First-principles data

Crystal  Symmetry  System  Functional  Computed band gap Eg [eV]
Mg4Sc5Ni  P4/mmm  (101) surface, 12.6 Å film  hybrid DFT (HSE06)  0.00
Bi2CuK4Cs  R-3m  -  r2SCANh  1.10
PtCu2  I41/amd  (001) surface, 5.6 Å film  r2SCAN+SOC  0.00
CdZn3Y2Mg  Cm  -  DFT (r2SCAN)  0.00